Computed values

Q: What does r²SCAN+rVV10 give for tricarbonyl(1,3-cyclohexadiene)ruthenium adsorbed on a full inhibitor layer of acetic acid (bound by AcOH + OH* → C2H3O2* + H2O; 3.4 per nm²), less one molecule per cell, on amorphous SiO2 with 4.1 OH per nm² (1.45 nm² cell) (remark: not checked against measurements; one patch of a glass that a learned potential made; the slab has a lower form)?
A: The adsorption energy for molecular (undissociated) adsorption, negative if favourable is -0.70 eV.